calcium metavanadate [Pbcn, orthorhombic] / r2SCAN / shear modulus 54 GPa / Young's modulus 139 GPa
La3Ni2Ge2 [Immm] / PBEsol / shear modulus 21 GPa / Young's modulus 56 GPa
ScPt8P2 [C2/m] / r2SCAN / shear modulus 48.5 GPa / Young's modulus 134 GPa
CsLaTe2 [R-3m, rhombohedral] / r²SCAN+rVV10 / shear modulus 15 GPa / Young's modulus 39 GPa